C17H11Cl2CuHgN5 [P-1] by r2SCAN+rVV10 → N 2p orbital occupancy per atom 3.5, DOS-weighted average of E − E<sub>VBM</sub> over occupied N 2p states -4.05 eV, H 1s orbital occupancy per atom 0.7, DOS-weighted average of E − E<sub>VBM</sub> over occupied H 1s states -6.04 eV, Cl 3p orbital occupancy per atom 5.7, DOS-weighted average of E − E<sub>VBM</sub> over occupied Cl 3p states -1.50 eV
MgNi<sub>3</sub>Si<sub>2</sub> [P6/mmm] by r²SCAN → Ni 3d orbital occupancy per atom 8.9, E<sub>F</sub>-referenced center of mass of the occupied Ni 3d partial DOS -2.45 eV, Si 3p orbital occupancy per atom 3.2, E<sub>F</sub>-referenced center of mass of the occupied Si 3p partial DOS -4.65 eV
Cu<sub>7</sub>Ge<sub>3</sub> [C2/m] by r²SCAN → Cu 3d orbital occupancy per atom 9.7, E<sub>F</sub>-referenced center of mass of the occupied Cu 3d partial DOS -3.50 eV, Ge 4s orbital occupancy per atom 1.6, E<sub>F</sub>-referenced center of mass of the occupied Ge 4s partial DOS -8.93 eV, Ge 4p orbital occupancy per atom 3.3, E<sub>F</sub>-referenced center of mass of the occupied Ge 4p partial DOS -4.36 eV
Cs<sub>3</sub>HgCd<sub>2</sub>F<sub>9</sub> [P-3m1] by r²SCAN → F 2p orbital occupancy per atom 5.8, DOS-weighted average of E − E<sub>VBM</sub> over occupied F 2p states -2.11 eV
tetragonal Cu₂Ge₂Nd [I4/mmm] by r²SCAN → Nd 5d orbital occupancy per atom 2.3, E<sub>F</sub>-referenced center of mass of the occupied Nd 5d partial DOS -2.71 eV, Cu 3d orbital occupancy per atom 9.7, E<sub>F</sub>-referenced center of mass of the occupied Cu 3d partial DOS -3.52 eV, Ge 4s orbital occupancy per atom 1.4, E<sub>F</sub>-referenced center of mass of the occupied Ge 4s partial DOS -9.18 eV
Ca<sub>3</sub>Pd<sub>2</sub>Bi<sub>3</sub> [Cmcm] by r2SCAN+rVV10 → Pd 4d orbital occupancy per atom 9.5, E<sub>F</sub>-referenced center of mass of the occupied Pd 4d partial DOS -2.97 eV, Bi 6s orbital occupancy per atom 1.8, E<sub>F</sub>-referenced center of mass of the occupied Bi 6s partial DOS -11.19 eV, Bi 6p orbital occupancy per atom 4.1, E<sub>F</sub>-referenced center of mass of the occupied Bi 6p partial DOS -2.75 eV
MgHf<sub>3</sub>Co<sub>4</sub> [R-3m] by r²SCAN → Hf 5d orbital occupancy per atom 3.3, E<sub>F</sub>-referenced center of mass of the occupied Hf 5d partial DOS -2.41 eV, Co 3d orbital occupancy per atom 7.9, E<sub>F</sub>-referenced center of mass of the occupied Co 3d partial DOS -1.94 eV
Mg<sub>4</sub>RhPt<sub>3</sub> [I4/mmm] by r²SCAN → Rh 4d orbital occupancy per atom 8.9, E<sub>F</sub>-referenced center of mass of the occupied Rh 4d partial DOS -2.05 eV, Pt 5d orbital occupancy per atom 9.4, E<sub>F</sub>-referenced center of mass of the occupied Pt 5d partial DOS -3.39 eV
Al<sub>2</sub>SiSe [I-42d] by r²SCAN → Al 3p orbital occupancy per atom 1.7, Si 3p orbital occupancy per atom 3.3, DOS-weighted average of E − E<sub>VBM</sub> over occupied Si 3p states -1.71 eV, Se 4p orbital occupancy per atom 4.5, DOS-weighted average of E − E<sub>VBM</sub> over occupied Se 4p states -3.90 eV
LaMg4Zn [P-62m] by r²SCAN → La 5d orbital occupancy per atom 3.3, E<sub>F</sub>-referenced center of mass of the occupied La 5d partial DOS -1.27 eV, La 4f orbital occupancy per atom 0.1, E<sub>F</sub>-referenced center of mass of the occupied La 4f partial DOS -0.86 eV, Zn 3d orbital occupancy per atom 10, E<sub>F</sub>-referenced center of mass of the occupied Zn 3d partial DOS -7.43 eV
Ti<sub>2</sub>Mo [C2/m] by r²SCAN → Ti 3d orbital occupancy per atom 2.9, E<sub>F</sub>-referenced center of mass of the occupied Ti 3d partial DOS -1.35 eV, Mo 4d orbital occupancy per atom 5.6, E<sub>F</sub>-referenced center of mass of the occupied Mo 4d partial DOS -1.80 eV
HfPtGa<sub>2</sub> [Cmcm] by r²SCAN → Ga 4p orbital occupancy per atom 2.4, E<sub>F</sub>-referenced center of mass of the occupied Ga 4p partial DOS -4.40 eV